Cu diffusion along the coincidence interface of Ir(111) with O-terminated α-quartz SiO2(0001), matched at 13:4 surface cells, rotated by 13.9°, SiO2 strained by -0.4% and -0.4%; RPBE (remark: the same calculation in r2SCAN missed its lab check; an idealized interface); energy of the substitutional Cu above the most stable state of Cu there: 0.13 eV; energy of the pair of substitutional Cu and a vacancy on Ir sites above the most stable state of Cu there: 0.00 eV; energy of the Cu interstitial or interstitialcy above the most stable state of Cu there: 0.46 eV
grain-boundary diffusion of Cu along the (20-21)[1-210] symmetric tilt boundary of hcp Ru; DFT-PBEsol (remark: the same calculation in r2SCAN missed its lab check); energy of the substitutional Cu above the most stable state of Cu there: 0.00 eV; energy of the pair of substitutional Cu and a vacancy on Ru sites above the most stable state of Cu there: 1.94 eV